Within r2SCAN, Cu$_{7}$Ag (Pmmm) is found to have a shear modulus of 46 GPa and a Young's modulus of 125 GPa.

Sr$_{3}$Ti$_{2}$O$_{6}$ (Imm2) was studied in r2SCAN, where its energy of formation equals -3.18 eV/atom.